Simulation summary

formula, space group, case, functional, remark, result
gaseous AlF3(NHMe2), -, name: (dimethylamine)trifluoroaluminium, B2GP-PLYP-D3(BJ)//ωB97X-D3(BJ), not checked against measurements; the ion is at best metastable; a dipole-bound anion wouldn't show in this basis, adiabatic electron affinity for forming the anion as weakly bound fragments -0.72 eV
clean Mo(110), -, "reaction Ta(NMe2)5 → Ta(NMe2)4* + NMe2* (Ta(NMe2)5 = pentakis(dimethylamido)tantalum), 1.12 nm² cell, gas at 10 Pa", transition-state theory on optB88-vdW//r2SCAN+rVV10, r2SCAN+rVV10 missed its lab check on sticking probabilities; the adsorbed molecule has a nearly broken bond; the saddle covers only part of the step; with estimated vibrations, "log10 of the net rate per site in s⁻¹ at 150 °C, ignoring competing reactions 2.7; log10 of the net rate per site in s⁻¹ at 250 °C, ignoring competing reactions 4.0; log10 of the net rate per site in s⁻¹ at 350 °C, ignoring competing reactions 4.0; log10 of the net rate per site in s⁻¹ at 450 °C, ignoring competing reactions 2.9"
hydrogen interstitial in low-density a-InGaZnO4 with a density of 5.24 g cm⁻³, -, mean over samples, HSE06 (relaxed in HSE06) + transition-state theory with r2SCAN prefactors, "a learned potential made the glass; the activation energy is too high, to judge by measurements", "trap-limited defect diffusivity at 100 °C as log10(D in cm²/s), EF at the CBM, trapping in charge state -1 -18.7; trap-limited defect diffusivity at 200 °C as log10(D in cm²/s), EF at the CBM, trapping in charge state -1 -15.2; trap-limited defect diffusivity at 300 °C as log10(D in cm²/s), EF at the CBM, trapping in charge state -1 -12.9; trap-limited defect diffusivity at 400 °C as log10(D in cm²/s), EF at the CBM, trapping in charge state -1 -11.3"
the gas-phase dissociative electron attachment e⁻ + TaF3(NH2) → TaF2(NH2)⁻ + F, -, -, r2SCAN-D4//ωB97X-D3(BJ), not checked against measurements, thermochemical threshold Eth(0 K) 5.42 eV
CH3C(C)C(CH3)CO(a) → CH2C(C)C(CH3)CO(a) + H(a) on the Ru(10-15) facet, -, -, harmonic transition-state theory on r2SCAN+rVV10//rev-vdW-DF2, the same calculation in rev-vdW-DF2 missed its lab check on barriers, "log10 of the forward rate constant in s⁻¹ at 200 °C 12.8; log10 of the forward rate constant in s⁻¹ at 300 °C 12.8; log10 of the forward rate constant in s⁻¹ at 400 °C 12.7; 300 °C reverse rate constant per site at unit coverages, log10(k/s⁻¹) 6.4"
surface step CCN(ads) → CN(ads) + C(ads) on C54-phase TiSi2(111) with Si termination, -, -, harmonic transition-state theory on r2SCAN+rVV10//rev-vdW-DF2, the same calculation in rev-vdW-DF2 missed its lab check on barriers; the surface itself rearranges, "log10 of the forward rate constant in s⁻¹ at 200 °C 3.0; log10 of the forward rate constant in s⁻¹ at 300 °C 4.8; log10 of the forward rate constant in s⁻¹ at 400 °C 6.1; 300 °C reverse rate constant per site at unit coverages, log10(k/s⁻¹) 9.5"
"single Au adatom on a free monolayer of MoS2, with one top S in 16 missing", -, unreacted with the surface, rev-vdW-DF2, the same calculation in r2SCAN+rVV10 missed its lab check, "energy gain on adsorption of an isolated atom, E(slab) + E(free atom) − E(adatom/slab) 2.89 eV"
Si4O5N2/Si(001) interface with a nearby oxygen vacancy, -, "2.8 Å into the amorphous Si4O5N2 from interface 1, at a site bonded to 2 Si", TASK, one site in one model; one charge is only metastable; includes a wider rearrangement of the stack; not converged with the cell's size; the same calculation in HSE06 missed its lab check, thermodynamic charge-state transition energy (+2/0) from the top of the silicon valence band -0.89 eV; thermodynamic charge-state transition energy (+1/0) from the top of the silicon valence band -1.08 eV
MoO2(HBr)(NH)Br adsorbed on the Mo/N-terminated (001) surface of β-Mo2N, -, -, optB88-vdW//rev-vdW-DF2, "the same calculation in rev-vdW-DF2 missed its lab check; some starts fell apart, so it may be short-lived", "formation energy E_f with respect to solid molybdenum and gaseous HBr, NH3, H2O and H2 -5.35 eV"
"hydroxylated α-cristobalite SiO2(101) (single silanols, 4.9 OH/nm²)", -, "surface O atom (bonded to Si, and to Ga of the adsorbate; accepting an H bond from O; 0.4 Å below the adsorbate-free surface's top heavy atom) beside the adsorbed product of the step O-H* + GaEt3 → O-GaEt2* + C2H6, coverage 0.61 per nm²", PBEsol ΔSCF on r2SCAN+rVV10 geometries, "its lab check passed, but had no case like this; the product may have lower forms", O 1s core-electron binding energy (CEBE) from the adsorbate-free substrate's vacuum level on a scale anchored to one measured line 536.43 eV; XPS chemical shift of O 1s from the substrate component -1.51 eV
4H-SiC, No. 186, "Ag_i, net spin 0 μB at charge +1 and 1 μB at charge 0", HSE06, one charge is never the lowest (negative U); one vibration describes it poorly; such values missed their lab check, "SHR in charge state +1, from the geometry of charge state 0 30; effective phonon energy ħΩ in charge state +1, along the +1/0 configuration coordinate 27 meV; effective phonon energy ħΩ in charge state 0, along the +1/0 configuration coordinate 21 meV; emission FWHM at 0 K for hole capture in charge state 0 0.29 eV"
TiN(100) (clean surface), -, "MoOF4 adsorbed on a full inhibitor layer of bis(dimethylamino)dimethylsilane (bound by SiMe2(NMe2)2 → SiC4H12N* + C2H6N*; 1.1 per nm²), 1.78 nm² cell, gas at 10 Pa", transition-state theory on rev-vdW-DF2//r2SCAN+rVV10, not checked against measurements; its electronic state is in doubt; with estimated vibrations, "log10 θ_mol,eq (fractional, non-reactive) at 400 °C 0.0"